{"formula": "bare (100) face of TiN", "case": "RuO4 adsorbed on a full inhibitor layer of hexanethiol (bound by HexSH → C6H13S* + ½ H2; 5.6 per nm²), 1.78 nm² supercell", "xc": "transition-state theory on rev-vdW-DF2//r2SCAN+rVV10", "remark": "not checked against measurements; with estimated vibrations", "Arrhenius E_des for intact molecular desorption at 250 °C [eV]": 0.32, "log10 k_des (k_des in s⁻¹) for desorption of the intact molecule at 150 °C": 11.6, "log10 k_des (k_des in s⁻¹) for desorption of the intact molecule at 250 °C": 12.3, "log10 k_des (k_des in s⁻¹) for desorption of the intact molecule at 350 °C": 12.8}